Simulation summary

Within B2GP-PLYP-D3(BJ)//ωB97X-D3(BJ), the reaction HNCO(g) + e⁻ → NCO(g) + H⁻(g) (parent molecule: isocyanic acid) (remark: not checked against measurements) is found to have a thermodynamic energy threshold E_thr at 0 K of 4.22 eV. An O atom (bonded to 2 In and 1 Zn; 2.80 Å from the defect) at an O vacancy holding one H (charge +1; as H on metal; the missing O was bonded to 1 In, 1 Ga and 1 Zn; nearest metals Ga at 1.8 Å, In at 2.0 Å, Zn at 2.8 Å, In at 3.4 Å and Zn at 3.7 Å) in a-In–Ga–Zn–O with cation ratio In:Ga:Zn = 5:1:6 was studied in r²SCAN (remark: not checked against measurements; a learned potential made the glass; without the cell's charged background, about 0.2 eV higher per unit of positive charge; with the core hole its sign may differ), where its initial-state O 1s core-level shift (CLS) from the mean O binding energy in the defect-free film equals -0.31 eV and its change in the atom's initial-state O 1s binding energy on introducing the defect equals 0.05 eV. Within r2SCAN+rVV10//rev-vdW-DF2, an adlayer of C6H6 on Mo(110) (1.75 nm² cell) (remark: not checked against measurements; at best metastable in rev-vdW-DF2; a forced packing, past saturation) is found to have an E_ads per adsorbate at 3.4 nm⁻² (average, negative = bound) of -1.63 eV. The etch reaction HfF4(s) + NH3(g) → HfF4(NH3)(g) of bulk solid HfF4 (C2/c) was studied in HSE06-D3(BJ)//r2SCAN+rVV10 (remark: only r2SCAN+rVV10 has a lab check's verdict), where its overall reaction energy per removed atom equals 1.32 eV. Within RPBE, a regular Si-N bond near the interface of nitrided SiO2 on 4H-SiC(11-20) (0.8 Å into the 4H-SiC from interface 1, total charge 0, reaction: Si-N + H2 → Si-H + H-N) (remark: one path at one site in one model; not checked against measurements) is found to have an initial-state energy, EIS, with the lone neutral site and H2 in the gas phase as the energy zero of 0.56 eV, an apparent reaction barrier measured from the isolated neutral site and gaseous H2 of 2.64 eV and a final-state energy on the reaction path, measured from the unreacted neutral site and isolated H2 of 1.87 eV. Within PBE0-D3(BJ)/SMD//B3LYP-D4 with no outer waters, the aqueous conversion of [Fe(C4H4O6)(H2O)3] (octahedral, quintet, ligand bound by 1 alcohol OH and 2 carboxyl O, protonated at alcohol O and coordinated alcohol O) to [Fe(C4H4O6)(H2O)5] (octahedral, quintet, ligand bound by 1 carboxyl O, protonated at alcohol O ×2) (balanced by liquid water; ligand, in any protonation state: L-tartrate) (remark: not checked against measurements) is found to have a ΔG⦵ at 25 °C of 5.6 kJ mol⁻¹. The band of the O-H stretch of OH bonded to three Hf (one mode per cell) at the reacting site after the step O-H* + HfCl4 → O-HfCl3* + HCl on hydroxylated monoclinic HfO2(001) slab carrying 7.6 bridging OH groups per square nanometer (cell area 1.1 nm²) was studied in GGA-PBEsol (remark: the product may have lower forms), where its avg. bond length (stretching bonds) equals 0.979 Å. the gas-phase reaction GeCl3(NEt2) → GeCl3(NHEt) + C2H4 was studied in ωB97M-V//PBE0-D3(BJ) (remark: not checked against measurements), where its 298 K reaction enthalpy equals 75.7 kJ mol⁻¹, its Gibbs energy change on reaction at 298 K and 1 bar equals 25 kJ mol⁻¹, its Gibbs energy change on reaction at 500 K and 1 bar equals -10 kJ mol⁻¹ and its Gibbs energy change on reaction at 700 K and 1 bar equals -45 kJ mol⁻¹. Within DD-r2SCAN, the O_N defect in β-silicon nitride (N site with 3 Si ligands, mean bond length 1.73 Å, net spin moment 1 μB when the charge is 0 and 0 μB when it is -1) (remark: one charge is never the lowest (negative U)) is found to have a ΔQ (0/-1) of 1.96 amu^½ Å and a maximum ionic displacement between the 0 and -1 charge states of 0.34 Å. the loss of one H atom from adsorbed CHCHO to the Cu(111) surface, leaving CHCO* and H* was studied in rev-vdW-DF2, where its breaking C-H bond distance at the TS equals 1.49 Å, its TS imaginary mode frequency with a frozen slab (absolute value) equals 697 cm⁻¹, its net Bader charge of the adsorbate at the transition state equals -0.66 e and its ΔZPE‡ (forward) equals -0.18 eV. Within PBE0-D3(BJ)//ωB97X-D3(BJ), the gas-phase dissociative ionization e⁻ + InMe2(SH) → InMe2⁺ + SH + 2 e⁻ (remark: not checked against measurements) is found to have a thermodynamic energy threshold E_thr at 0 K of 9.17 eV. Ru(GeCl3)2(CO)4 in the solid state (crystal type: molecular, space group: P21, formula units per primitive cell: 4) was studied in rev-vdW-DF2 (remark: this method missed its lab check on differences between like compounds; this functional's sublimation energies depend on the pseudopotentials), where its static energy of sublimation ΔE_sub, phonons and molecular vibrations excluded equals 107.5 kJ mol⁻¹, its enthalpy of sublimation at 298 K, estimated as the static sublimation energy minus 2RT equals 102.5 kJ mol⁻¹, its ΔE (crystal → unrelaxed gas-phase molecules) equals 114.8 kJ mol⁻¹ and its energy of the gas-phase optimised molecule relative to the isolated molecule in its crystal conformation equals -7.3 kJ mol⁻¹.